Calculated properties

Crystal; Symmetry; Case; Functional; Remark; Result
hydrogen-terminated silicon (100)-(2×1) with one hydrogen atom at each end of every dimer; -; "band of the antisymmetric deformation of CH3 bonded to N (mixed with the antisymmetric deformation of CH3 bonded to C; the lower in wavenumber of 2 such; one mode per cell) at the reacting site after the step Si-H* + Hf(NEtMe)4 → Si-NEtMe* + HfH(NEtMe)3, A_cell = 1.2 nm²"; r²SCAN+rVV10; "not checked against measurements; the product may have lower forms"; infrared intensity I_⊥ (per cell, field perpendicular to the surface plane) 0.5 km/mol
rock-salt PbSe; Fm3̄m; Ge(Se) center; r²SCAN+rVV10; this charge state isn't settled; "distance between Ge and its nearest neighbor Se in the +4 charge state 2.52 Å; germanium displacement from the lattice site in the +4 charge state 2.37 Å; distance between Ge and its nearest neighbor Pb in the -2 charge state 2.87 Å; germanium displacement from the lattice site in the -2 charge state 0.00 Å"
aqueous-phase HBr attack cleaving the Ti–N linkage of the Ti(OH)₃-NHTi(OH)₃ cluster representing an oxidized titanium nitride surface; -; 3 extra explicit H2O, [preassociated etchant] = 1 M, via initial coordination of the entering group to the metal; PBE0-D3(BJ)/SMD//B3LYP-D4; "this method missed its lab check; rough, as its top isn't a saddle; the metal has fewer neighbors than in many solids, so may react far more easily than its film; the metal may hold too few waters; ωB97M-V's barriers on metals are below measured ones; forms with a further bridge, which can be much lower, were left out"; "largest free energy barrier at 25 °C measured from the reactants or any preceding minimum 26.7 kJ/mol; log10(k_Eyring/s⁻¹) per bond at 25 °C with 1 mol/L pre-associated etchant 8.1"
cubic Al₂Au; Fm3̄m; bromine trapped by the gold vacancy, Br coordinated by 8 Al, vacancy formation energy included, Br referenced to Br₂ gas and removed Au to elemental Au; r²SCAN; not checked against measurements; "solution energy E_sol excluding zero-point energy 2.79 eV; ZPE-corrected solution energy 2.79 eV"
single aluminum vacancy near the interface of fully strained Al₀.₅Ga₀.₅N on (0001)-oriented GaN; -; 3.5 Å into Al₀.₅Ga₀.₅N from interface 2, the N-polarity (0001̄) surface of GaN adjoining Al₀.₅Ga₀.₅N, 4 N first neighbours; r²SCAN; "one site in one model; the same calculation in HSE06 missed its lab check"; "defect effective U parameter centered on charge state -1 0.43 eV; defect effective U parameter centered on charge state -2 0.38 eV"
periodic bulk crystal of Y₂O₃; Ia-3; etch reaction 1/2 Y2O3(s) + 3 CH3SH(g) → Y(SCH3)3(g) + 1.5 H2O(g); HSE06-D3(BJ)//r²SCAN+rVV10; only r2SCAN+rVV10 has a lab check's verdict; overall reaction energy per removed atom 3.77 eV
Nb_3/ML-WS₂ (ML = monolayer); -; lowest total energy among the structures sampled, no cluster-surface reaction; GGA-PBEsol; "the same calculation in r2SCAN+rVV10 missed its lab check; a cluster changed between flat and heaped in this method"; E_form per atom (vs. bulk metal) 2.92 eV
β-Si₃N₄(0001) with 6.0 NH₂/nm² and 6.0 NH/nm²; -; loss peak (mostly the bend of NH bonded to two Si) in the infrared difference spectrum (after less before, reacting groups only, field normal to the surface, 20 cm-1 line width) of the step N-H* + MoCl5 → N-MoCl4* + HCl, A_cell = 1.5 nm²; r²SCAN+rVV10; "not checked against measurements; other bonds also changed, which the equation doesn't show; the product may have lower forms"; IR intensity loss per cell (equivalent single line of the same peak height) 28 km/mol